Calculated properties

crystal & symmetry & case & functional & remark & result \\
\hline
TiSn3SAsSe6 & Pm & middle pair & HISS & doubtful: it includes the strain energy of another functional's geometry & pair interaction energy (negative = attractive) -0.677 eV \\
MnPt2Ni9 & - & (0001) film, parent-cubic {111} orientation, thickness of about 12 Å, with replacement of the outermost nickel by cobalt & HSE06 & - & calculated energy gap 0.00 eV \\